compound; space group; case; theory; remark; optical absorption edge taken at α = 1 μm⁻¹ [eV]
Al2Se5; C2/m; -; r²SCAN with independent particles and HSE06's gap, where absorption reaches 1 per μm; by direct transitions alone, 0.48 eV above the indirect gap; 2.47
Ca4Mg3H14; P-62m; gap: G0W0, wavelength: 589, thickness: 500; r²SCAN with independent particles and G0W0's gap, where absorption reaches 1 per μm; by direct transitions alone, 0.18 eV above the indirect gap; 5.74